Calculated properties

r²SCAN predicts that MgSe in Cmc2<sub>1</sub>, #36 has a density of 3.54 g/cm³, an energy above competing phases of 69 meV/atom and a cohesive energy of 3.52 eV/atom. Experimentally, MgSe (cubic) has a density of 4.2 g/cm³. Experimentally, MgSe (phase not stated) has a cohesive energy of 662 kJ/mol (heats of formation).

r²SCAN gives AcCu3O4 in Pm-3n a density of 7.98 g/cm³, an energy above competing phases of 115 meV/atom, a cohesive energy of 4.83 eV/atom and a states at Fermi level of 0.35 per eV per atom.